DFT results

Formula, Space group, Case, Functional, Remark, Result, measured
monoclinic Sr₄GeSeI₂, #10, on the lattice of Sr4GeTeI2, PBE0, -, theoretical smallest direct gap 1.384 eV, -
zinc-blende gallium(III) nitride, #216, +2.4% biaxial strain in the (110) plane, PBEsol+D3(BJ), -, "energy relative to the unstrained cell 16.29 meV/atom; mean in-plane stress, positive in tension 9.466 GPa", -
cubic HfRh₂Zn, #225, -, PET-OMat-S (machine-learned potential), without LO-TO splitting, highest zone-center phonon frequency 181 cm-1, -
TaRhFe, P63/mmc, -, DFT-PBEsol, -, bulk modulus 273 GPa, -
CaGeO3, R-3, -, DFT (LDA), doubtful: it includes the strain energy of another functional's geometry, formation energy -2.67 eV/atom, "CaGeO3 (triclinic, P-1): formation enthalpy -1285.3 kJ/mol (298 K)"
K2TeBr4I2, I4/m, -, SOGGA11, -, volume 49.1 Å³/atom, -
wakefieldite (yttrium vanadate), -, -, PBEsol+SOC, -, theoretical band gap 2.91 eV, band gap 3.5 eV
cubic La₂Rh₆BC, #225, -, MACE-MPA-0 (machine-learned potential), -, longitudinal speed of sound in a polycrystal 4.890 km/s; transverse speed of sound in a polycrystal 2.355 km/s; elastic Debye temperature 316.3 K, -
HfZr2SiC4, P3m1, -1.5% biaxial strain in the (11-20) plane, DFT-HSE06, -, theoretical smallest direct gap 1.695 eV, -
monoclinic ordered Ge₀.₅Si₀.₅SSe, #5, -, WC, -, hole mass (harmonic mean over directions) 1.174 m_e, -
tetragonal Zr₂Ge, #140, -, r2SCAN+SOC, -, density of states within about 0.2 eV of the Fermi level 0.437 states/eV per atom, -
HfAuAl, F-43m, -, v2-sregTM, -, mean electron effective mass 0.32 m_e, -